With PET-OMAD-S (machine-learned potential), we obtain for RbCaSbI$_6$ (P312) ((0001) in-plane biaxial strain of +1.5%) a wavenumber of the lowest-lying optical phonon at the Brillouin zone centre (negative if imaginary) of 10.63 cm-1.
With WC, we obtain for HgBi$_2$F$_8$ (mercury bismuth fluoride) (C2/m) (remark: doubtful: it relaxed to a cell whose proportions differ from the given one's by over 8%) a wavenumber of the lowest-lying optical phonon at the Brillouin zone centre (negative if imaginary) of 28.69 cm-1.